DFT results

SiO2(101) (α-cristobalite, 4.9 single silanols/nm²), band of the Si-O stretch of O bonded to Ge and Si (mixed with the Ge-O stretch of O bonded to Ge and Si; one mode per cell) at the reacting site after the step Ge-O-H* + HfCl4 → Ge-O-HfCl3* + HCl (earlier: GeCl4 binds at O-H and loses Cl as HCl, then H2O replaces the grafted group's Cl with OH, releasing HCl (three times)), computational cell 1.6 nm² in area by r²SCAN+rVV10 (remark: not checked against measurements; the product may have lower forms) → infrared band strength per cell for out-of-plane polarisation 240 km/mol